With r2SCAN+rVV10, we obtain for a neutral Te atom on Ge's site in H-covered Ge(111) (1.25 nm² cell) (remark: this method missed its lab check) a segregation energy from the eighth atomic layer to the top atomic layer (negative if favourable) of 0.64 eV, a segregation energy from the eighth atomic layer to the fourth atomic layer (negative if favourable) of 0.04 eV and a segregation energy from the eighth atomic layer to the top atomic layer, with that site's H gone to the gas as ½ H2 (negative if favourable) of -1.70 eV.